Within r2SCAN, O interstitial in low-density amorphous InGaZnO4 (5.24 g/cm³) (charge -2, as an oxide ion, with O bonded to Ga at 1.88 Å, Ga at 1.99 Å, In at 2.14 Å) (remark: a learned potential made the glass) is found to have a highest harmonic wavenumber of the defect's atoms, with the host held of 604 cm-1 and a Bader charge of that O of -1.30 e.